DFT results

Within PBE, Cl substituting for Se (6-fold site) in a sheet of Bi2Se3 (under +1% of biaxial strain in its plane, 16.7% Cl) is found to have a WF of 4.4 eV.
A (111) film of Pt3Zn (about 9 Å thick, with Al for the outermost Zn) was studied in PBE, where its WF equals 5.2 eV.
a (11-20)-oriented trigonal HfMoCN surface (space group P3m1, no. 156) (d<sub>slab</sub> = 4.4 Å) was studied in LDA, where its WF equals 4.1 eV.
A sheet of VPBr (space group P63mc) (3 layers) was studied in LDA (remark: doubtful), where its WF equals 4.1 eV.
a (110)-oriented tetragonal RuCoAl<sub>2</sub> surface (space group P4/mmm, no. 123) (d<sub>slab</sub> = 4.1 Å) was studied in PBEsol, where its WF equals 4.8 eV.
a (001)-oriented monoclinic FeCo<sub>2</sub>Pd<sub>2</sub> surface (space group C2/m, no. 12) (d<sub>slab</sub> = 10.4 Å) was studied in PBEsol, where its WF equals 4.8 eV.
Within r2SCAN+D3(BJ), a (001)-oriented cubic CuS<sub>2</sub> surface (space group Pa-3, no. 205) (d<sub>slab</sub> = 11.5 Å) is found to have a WF of 5.2 eV.
Experimentally, TiN (Fm-3m) has a work function of 3.9 eV (device electrode). Within PBE, a (001)-oriented TiN surface (d<sub>slab</sub> = 10.6 Å) is found to have a WF of 2.9 eV.
Within r2SCAN+SOC, the (010) surface of HfTi2NbN4 (space group C2/m) (4.6 Å film) is found to have a WF of 3.3 eV.
The (10-10) surface of HfTi2C3 (space group P-3m1) (10.9 Å film) was studied in revPBE, where its WF equals 3.4 eV.
Within PBEsol, a (110)-oriented orthorhombic TiWGe<sub>2</sub>Si<sub>2</sub> surface (space group F222, no. 22) (d<sub>slab</sub> = 4.1 Å) is found to have a WF of 4.3 eV.
a (100)-oriented orthorhombic ZrTaIr<sub>2</sub>Si<sub>2</sub> surface (space group Pmn2<sub>1</sub>, no. 31) (d<sub>slab</sub> = 3.9 Å) was studied in r2SCAN, where its WF equals 4.2 eV.
The (010) surface of Hf4ZrN5 (space group Immm) (4.5 Å film) was studied in PBEsol, where its WF equals 2.9 eV.
Within PBE, a (11-20)-oriented rhombohedral AgAl surface (space group R-3m, no. 166) (d<sub>slab</sub> = 5.9 Å) is found to have a WF of 4.0 eV.
Within LDA, a (10-10)-oriented trigonal AgNiSn<sub>2</sub> surface (space group P-3m1, no. 164) (d<sub>slab</sub> = 7.2 Å) is found to have a WF of 4.2 eV.
Within PBE, the (110) surface of B19 MoIr (space group Pmma) (8.2 Å film) is found to have a WF of 4.4 eV.
Within PBEsol, the (001) surface of W2MoSi6 (space group C222) (19.8 Å film) is found to have a WF of 4.3 eV.
Within PBE, a substitutional nitrogen dopant in a sheet of C (1/32 substitution) (remark: doubtful) is found to have a WF of 3.4 eV.
a (11-20)-oriented hexagonal Co<sub>2</sub>PBr surface (space group P-6m2, no. 187) (d<sub>slab</sub> = 4.8 Å) was studied in PBEsol, where its WF equals 5.2 eV.
Within LDA, an ultrathin sheet of monoclinic NbTaO<sub>4</sub> (space group Cm, no. 8) (thickness of 2 layers) is found to have a WF of 7.3 eV.
In experiments on VO2 (P21/c), the work function is 4.81 eV. a (001)-oriented rutile VO<sub>2</sub> surface (space group P4<sub>2</sub>/mnm, no. 136) (d<sub>slab</sub> = 7.1 Å) was studied in RPBE, where its WF equals 4.7 eV.
The (11-20) surface of La3ScGe3 (space group P-6m2) (11.7 Å film) was studied in r2SCAN, where its WF equals 3.0 eV.
In experiments on Zr (phase not stated), the work function is 4.1 eV (polycrystal, Richardson value with fitted prefactor, thermionic emission). Within MS2, a (001)-oriented face-centered cubic Zr surface (d<sub>slab</sub> = 6.7 Å) is found to have a WF of 3.8 eV.
Within r2SCAN, the (100) surface of CuBiOTe (space group P4/nmm) (6.0 Å film) is found to have a WF of 3.6 eV.
a (100)-oriented orthorhombic HfNiGeSi surface (space group Pmn2<sub>1</sub>, no. 31) (d<sub>slab</sub> = 5.8 Å) was studied in LDA, where its WF equals 4.5 eV.
Within revPBE, a (110) slab of ZrSi<sub>2</sub> (thickness ≈ 7 Å, Ta substituted for the outermost Zr) is found to have a WF of 3.7 eV.
Within PBE, the (100) surface of Ru2GaP (space group P21) (4.8 Å film) is found to have a WF of 4.6 eV.
Measurements on Bi (rhombohedral, R-3m) find a work function of 4.34 eV. Within WC, a (0001)-oriented rhombohedral Bi surface (d<sub>slab</sub> = 11.6 Å) is found to have a WF of 4.1 eV.
In experiments on Tc (P63/mmc), the work function is 4.58 eV (polycrystal). Within vdW-DF, a (10-10)-oriented hcp Tc surface (d<sub>slab</sub> = 4.7 Å) is found to have a WF of 4.2 eV.
The (100) surface of PdS2 (space group Pbca) (8.3 Å film) was studied in WC, where its WF equals 5.3 eV.
A (110) slab of RuIr (t<sub>film</sub> ≈ 8 Å, surface ∥ parent {100}_cubic, outermost Ir → Ge) was studied in PBE, where its WF equals 4.3 eV.
Within PBEsol, an ultrathin sheet of trigonal NbNBr (space group P3m1, no. 156) (thickness of 3 layers) (remark: doubtful) is found to have a WF of 4.8 eV.